Calculations on charge-compensated Gd/Sc co-doped polar orthorhombic Hf0.5Zr0.5O2 (Pca2_1) with Gd on 3.12% and Sc on 3.12% of cation sites and vacancies on 1.56% of O sites (fully relaxed (zero stress), one Hf15Zr15GdScO63 SQS realization, single ferroelectric domain, Voigt axes 1 ∥ long lattice vector and 3 ∥ P counted from fluorite) with r²SCAN+rVV10 (remark: not checked against measurements) yield a piezoelectric coefficient e33 of -1.47 C m⁻², a piezoelectric coefficient e31 of -1.26 C m⁻², a piezoelectric coefficient e32 of -1.68 C m⁻², a piezoelectric coefficient e15 of -0.16 C m⁻² and a piezoelectric coefficient e24 of 0.64 C m⁻².
With DFT-r2SCAN, we obtain for Ca and Ti co-doped wurtzite AlN (16.7% and 16.7% of cation sites, respectively) ((0001) film, εxx = εyy = -3%, single SQS cell (Al32Ca8Ti8N48), single ferroelectric domain) (remark: not checked against measurements) a piezoelectric coefficient e33 of 0.86 C m⁻², a piezoelectric coefficient e31 of -0.73 C m⁻², a piezoelectric coefficient e15 of -0.49 C m⁻² and an e31,f of -1.08 C m⁻².
With DFT-PBEsol, we obtain for polar orthorhombic (Pca21) ZrO2 with Ge on 3.12% of the cation sites and Ti on 3.12% of the cation sites (stress-free, one quasi-random Zr30GeTiO64 cell, single domain, axis 1 the long one and 3 along the polarization as counted from fluorite) (remark: not checked against measurements) a piezoelectric coefficient e33 of -1.93 C m⁻², a piezoelectric coefficient e31 of -2.52 C m⁻², a piezoelectric coefficient e32 of -2.26 C m⁻², a piezoelectric coefficient e15 of -0.46 C m⁻² and a piezoelectric coefficient e24 of 0.90 C m⁻².
With DFT (LDA), we obtain for polar Pca2₁ ZrO2 containing Nd on 6.25% of cation sites together with compensating O-site vacancies on 1.56% of O sites (fully relaxed (zero stress), one Zr30Nd2O63 SQS realization, single ferroelectric domain, Voigt axes 1 ∥ long lattice vector and 3 ∥ P counted from fluorite) (remark: not checked against measurements) a piezoelectric coefficient e33 of -1.87 C m⁻², a piezoelectric coefficient e31 of -0.98 C m⁻², a piezoelectric coefficient e32 of -1.73 C m⁻², a piezoelectric coefficient e15 of -0.14 C m⁻² and a piezoelectric coefficient e24 of 0.76 C m⁻².
Calculations on wurtzite AlN alloyed with B at 8.33% of cation sites, where B-containing and B-free basal cation planes alternate (fully relaxed Al44B4N48 supercell, single-domain) with DFT-r2SCAN (remark: not checked against measurements) yield a piezoelectric coefficient e33 of 1.41 C m⁻², a piezoelectric coefficient e31 of -0.52 C m⁻², a piezoelectric coefficient e15 of -0.17 C m⁻² and an e31,f of -0.91 C m⁻².
With DFT (LDA), we obtain for charge-compensated Al/Gd co-doped polar orthorhombic ZrO2 (Pca2_1) with Al on 3.12% and Gd on 3.12% of cation sites and vacancies on 1.56% of O sites (fully relaxed (zero stress), one Zr30AlGdO63 SQS realization, single ferroelectric domain, Voigt axes 1 ∥ long lattice vector and 3 ∥ P counted from fluorite) (remark: not checked against measurements) a piezoelectric coefficient e33 of -1.84 C m⁻², a piezoelectric coefficient e31 of -1.15 C m⁻², a piezoelectric coefficient e32 of -1.68 C m⁻², a piezoelectric coefficient e15 of -0.10 C m⁻² and a piezoelectric coefficient e24 of 0.89 C m⁻².
Calculations on polar orthorhombic (Pca21) Hf0.5Zr0.5O2 with Si on 6.25% of the cation sites ((001) film at -3% biaxial strain, one quasi-random Hf15Zr15Si2O64 cell, single domain, axis 1 the long one and 3 along the polarization as counted from fluorite) with r²SCAN+rVV10 (remark: not checked against measurements; functionals disagree widely) yield a piezoelectric coefficient e33 of -0.09 C m⁻².
With DFT-PBEsol, we obtain for polar orthorhombic HfO2 with Ce substituting for 25% of the cations (fully relaxed (zero stress), one Hf24Ce8O64 SQS realization, single ferroelectric domain, Voigt axes 1 ∥ long lattice vector and 3 ∥ P counted from fluorite) (remark: not checked against measurements) a piezoelectric coefficient e33 of -1.08 C m⁻², a piezoelectric coefficient e31 of -0.67 C m⁻², a piezoelectric coefficient e32 of -0.93 C m⁻², a piezoelectric coefficient e15 of -0.04 C m⁻² and a piezoelectric coefficient e24 of 0.71 C m⁻².
Calculations on polar orthorhombic ZrO2 with Te substituting for 12.5% of the cations (fully relaxed (zero stress), one Zr28Te4O64 SQS realization, single ferroelectric domain, Voigt axes 1 ∥ long lattice vector and 3 ∥ P counted from fluorite) with DFT-HSE06 (remark: not checked against measurements) yield a piezoelectric coefficient e33 of -0.69 C m⁻², a piezoelectric coefficient e31 of -1.81 C m⁻², a piezoelectric coefficient e32 of -1.17 C m⁻², a piezoelectric coefficient e15 of -0.63 C m⁻² and a piezoelectric coefficient e24 of 0.70 C m⁻².
Calculations on polar Pca2₁ ZrO2 containing Y on 6.25% of cation sites together with compensating O-site vacancies on 1.56% of O sites ((111) thin film under -1% epitaxial strain, equal biaxial, one Zr30Y2O63 SQS supercell, single-domain, Cartesian 1 along the longest lattice vector of the polar cell, 3 along +P with fluorite as the zero of polarization) with r²SCAN+rVV10 (remark: not checked against measurements) yield a piezoelectric coefficient e33 of -1.67 C m⁻², a piezoelectric coefficient e31 of -1.00 C m⁻², a piezoelectric coefficient e32 of -1.81 C m⁻², a piezoelectric coefficient e15 of -0.12 C m⁻² and a piezoelectric coefficient e24 of 0.73 C m⁻².
Calculations on Sc-doped wurtzite GaN with Sc on 41.7% of cation sites, filling adjacent (0001) planes one after another (fully relaxed Ga28Sc20N48 supercell, single-domain) with DFT (LDA) (remark: not checked against measurements) yield a piezoelectric coefficient e33 of 1.15 C m⁻², a piezoelectric coefficient e31 of -0.40 C m⁻², a piezoelectric coefficient e15 of -0.35 C m⁻² and an e31,f of -0.95 C m⁻².
Calculations on La,Ta-codoped polar orthorhombic ZrO2 (Pca2₁) with 6.25% La and 6.25% Ta on the cation sites ((001) thin film under 0% epitaxial strain, equal biaxial, one Zr28La2Ta2O64 SQS supercell, single-domain, Cartesian 1 along the longest lattice vector of the polar cell, 3 along +P with fluorite as the zero of polarization) with DFT-PBEsol (remark: not checked against measurements) yield a piezoelectric coefficient e33 of -1.73 C m⁻², a piezoelectric coefficient e31 of -1.76 C m⁻², a piezoelectric coefficient e32 of -1.70 C m⁻², a piezoelectric coefficient e15 of -0.26 C m⁻² and a piezoelectric coefficient e24 of 0.83 C m⁻².